DFT results

Ca₂Au₃Ga (Pmm2) by DFT (r2SCAN) => K0 62 GPa
TiSiC2 (P-4m2), +1% uniaxial strain along [001] by PBEsol on HSE06 bands + SOC (remark: doubtful) => directionally averaged electron mobility at 300 K 812.8 cm²/(V s), electron mobility along the stress direction at 300 K 469.6 cm²/(V s), average electron mobility perpendicular to the stress at 300 K 984.4 cm²/(V s), hole mobility μh at 300 K (averaged over directions) 241.8 cm²/(V s), hole mobility along the stress direction at 300 K 335.6 cm²/(V s), 300 K mobility of holes averaged over directions perpendicular to the stress 194.9 cm²/(V s)